| Compound | Symmetry | Functional | Result |
|---|---|---|---|
| TlBiVBr6 | P-31c, #163 | HSE | calculated band gap 3.0 eV |
| C18H20B2F6MnN12Sb | P-1, #2 | r²SCAN+rVV10 shifted to the HSE06 gap | refractive index at long wavelengths 1.66; electronic permittivity 2.74; refractive index at 589 nm 1.68; birefringence at long wavelengths 0.129; birefringence at 589 nm 0.136; Abbe number 44 |
| ordered MoAs1.5P0.5 | Cm, #8 | r²SCAN | permittivity at 633 nm (ε1) 17; permittivity at 633 nm (ε2) 16 |
| CsTiI2Cl | Cmcm, #63 | r²SCAN+U+rVV10 | calculated least direct gap 2.18 eV; calculated band gap with spin-orbit coupling 2.12 eV |
| Y3Au2Cd3 | P-62m, #189 | r²SCAN | states at Fermi level with spin-orbit coupling 0.72 per eV per atom |
| CrCm2SbO7 | Imma | r²SCAN+U | net moment 3 μB per formula unit; magnetisation 0.25 T |
| CsCu2BrCl2 | P21/m, #11 | r²SCAN + SOC | valence spin splitting 0.00 meV; valence spin splitting coefficient α 0.00 eV Å; conduction spin splitting 0.00 meV; conduction spin splitting coefficient α 0.00 eV Å |
| Gd2GeAt2 | R-3m, #166 | r²SCAN+rVV10 shifted to the HSE06 gap | refractive index at long wavelengths 3.46; electronic permittivity 12.0; refractive index at 589 nm 2.76; birefringence at long wavelengths 0.758; birefringence at 589 nm 1.304; onset of direct absorption at 1 per μm 0.82 eV |